First-principles data

According to PBEsol, ZnN$_2$O$_6$ in Pa-3 has a cell volume per atom of 12 Å³ per atom.